Simulation summary

compacted amorphous SiO₂, one NO molecule / transition-state theory on rev-vdW-DF2 on r²SCAN+rVV10 geometries (remark: not checked against measurements; the glass is a bond-switching model; the search can miss sites where the gas takes an electron or reacts; uncertain by an order of magnitude or more; a real film may be far more permeable; in some cells a lower path may be missing) / base-10 logarithm of the dilute-gas permeability P in mol/(m s Pa) at 25 °C, median across 5 cells -44.5 / base-10 logarithm of the dilute-gas permeability P in mol/(m s Pa) at 200 °C, median across 5 cells -33.9 / base-10 logarithm of the dilute-gas permeability P in mol/(m s Pa) at 400 °C, median across 5 cells -28.5 / base-10 logarithm of the dilute-gas permeability P in mol/(m s Pa) at 900 °C, median across 5 cells -22.9
OSG network (SiCOH) of composition Si₃₂C₁₆O₄₈H₃₂ whose bridging units are 25% CH₂, one H2O molecule, at one supercell's bottleneck, ringed by 8 Si, 2 C and 6 O atoms and centred 1.51 Å from the nearest atom of the empty host, with a closest H–O contact of 1.78 Å / transition-state theory on r²SCAN+rVV10 (remark: not checked against measurements; the glass is a bond-switching model; may hold only below about 10^4 Pa; uncertain by an order of magnitude or more; a real film may be far more permeable) / decadic logarithm of the gas permeability coefficient in mol·m⁻¹·s⁻¹·Pa⁻¹ for that cell at infinite dilution and 25 °C -16.1
porous low-k organosilicate glass (SiCOH) with two methyl groups per three Si atoms (simulated as Si₂₇C₁₈O₄₅H₅₄), one Kr atom, at the bottleneck in one periodic cell, closest contact 2.78 Å between Kr of the gas and H of the glass, opening centred 2.69 Å from the nearest atom of the undisturbed structure / transition-state theory on r²SCAN+rVV10 (remark: not checked against measurements; the glass is a bond-switching model; uncertain by an order of magnitude or more; a real film may be far more permeable) / decadic logarithm of the gas permeability coefficient in mol·m⁻¹·s⁻¹·Pa⁻¹ for that cell at infinite dilution and 25 °C -11.3 / decadic logarithm of the gas permeability coefficient in mol·m⁻¹·s⁻¹·Pa⁻¹ for that cell at infinite dilution and 200 °C -12.1 / decadic logarithm of the gas permeability coefficient in mol·m⁻¹·s⁻¹·Pa⁻¹ for that cell at infinite dilution and 400 °C -12.4
hydrogenated amorphous silicon-carbon alloy (a-SiC:H) with 42 at.% H (model composition Si₄₀C₄₄H₆₀), one NH3 molecule, bottleneck of one cell, d(center–nearest atom) = 1.63 Å in the unperturbed host, guest–host d_min = 1.65 Å for H···H / transition-state theory on r²SCAN+rVV10 (remark: not checked against measurements; the glass is a bond-switching model; a lower path may be missing; uncertain by an order of magnitude or more; a real film may be far more permeable) / decadic logarithm of the gas permeability coefficient in mol·m⁻¹·s⁻¹·Pa⁻¹ for that cell at infinite dilution and 25 °C -30.6 / decadic logarithm of the gas permeability coefficient in mol·m⁻¹·s⁻¹·Pa⁻¹ for that cell at infinite dilution and 200 °C -25.0 / decadic logarithm of the gas permeability coefficient in mol·m⁻¹·s⁻¹·Pa⁻¹ for that cell at infinite dilution and 400 °C -22.1
organosilicate glass (SiCOH) with CH3/Si = 1/3 (Si₃₀C₁₀O₅₅H₃₀ model), one NH3 molecule, at the bottleneck in one periodic cell, closest contact 2.20 Å between N of the gas and H of the glass, opening centred 1.92 Å from the nearest atom of the undisturbed structure / transition-state theory on r²SCAN+rVV10 (remark: not checked against measurements; the glass is a bond-switching model; uncertain by an order of magnitude or more; a real film may be far more permeable) / decadic logarithm of the gas permeability coefficient in mol·m⁻¹·s⁻¹·Pa⁻¹ for that cell at infinite dilution and 200 °C -14.3 / decadic logarithm of the gas permeability coefficient in mol·m⁻¹·s⁻¹·Pa⁻¹ for that cell at infinite dilution and 400 °C -14.3
amorphous SiOCN (hydrogen content 11 at.%, cell composition Si₄₀O₄₀N₁₈C₁₀H₁₄), one H2O molecule / transition-state theory on PBE0-D3(BJ) on r²SCAN+rVV10 geometries (remark: not checked against measurements; the glass is a bond-switching model; for the intact gas, which may also react with the glass; uncertain by an order of magnitude or more; a real film may be far more permeable; in some cells the top is approximate, as no saddle converged) / base-10 logarithm of the dilute-gas permeability P in mol/(m s Pa) at 200 °C, median across 5 cells -16.9 / base-10 logarithm of the dilute-gas permeability P in mol/(m s Pa) at 400 °C, median across 5 cells -16.3
Si₃₆F₈O₆₈ model of FSG (SiOF) containing 7 atom % F, one HCl molecule, in a ring of 11 Si and 11 O atoms at the bottleneck of a single cell, with a closest contact of 2.31 Å (H–F), centered 2.2 Å from the nearest atom in the unperturbed amorphous structure / transition-state theory on r²SCAN+rVV10 (remark: not checked against measurements; the glass is a bond-switching model; uncertain by an order of magnitude or more; a real film may be far more permeable) / decadic logarithm of the gas permeability coefficient in mol·m⁻¹·s⁻¹·Pa⁻¹ for that cell at infinite dilution and 200 °C -21.9 / decadic logarithm of the gas permeability coefficient in mol·m⁻¹·s⁻¹·Pa⁻¹ for that cell at infinite dilution and 400 °C -19.8 / decadic logarithm of the gas permeability coefficient in mol·m⁻¹·s⁻¹·Pa⁻¹ for that cell at infinite dilution and 900 °C -17.6
amorphous Zr2Al2O7, one He atom, at one cell's bottleneck, in a ring of 1 Al, 3 Zr and 4 O atoms, centred 1.63 Å from the nearest atom of the undisturbed glass, closest contact He to O 1.90 Å / transition-state theory on r²SCAN+rVV10 (remark: not checked against measurements; a learned potential made the glass; uncertain by an order of magnitude or more; a real film may be far more permeable) / decadic logarithm of the gas permeability coefficient in mol·m⁻¹·s⁻¹·Pa⁻¹ for that cell at infinite dilution and 25 °C -47.3 / decadic logarithm of the gas permeability coefficient in mol·m⁻¹·s⁻¹·Pa⁻¹ for that cell at infinite dilution and 200 °C -34.8 / decadic logarithm of the gas permeability coefficient in mol·m⁻¹·s⁻¹·Pa⁻¹ for that cell at infinite dilution and 400 °C -28.5